{"compound": "O interstitial near the m-HfO₂(001)/a-SiO₂ interface", "system": "0.1 Å into the monoclinic HfO2 from interface 1, bonded to 1 O at charge +2, bonded to 2 Si at charge -2", "method": "HISS", "remark": "one site in one model; includes a wider rearrangement of the stack; not converged with the cell's size; its depth differs with its charge; the same calculation in HSE06 missed its lab check", "E(-1/-2) − Ev, m-HfO₂ [eV]": 2.78}